{"formula": "RhNaRb2I2Br4", "sg": "#12", "xc": "PBEsol", "remark": "doubtful: the cell and its end members may not have kept one structure", "energy of mixing from Rb2NaRhBr6 and Rb2NaRhI6 in the P-3m1 structure [meV/atom]": -0.807}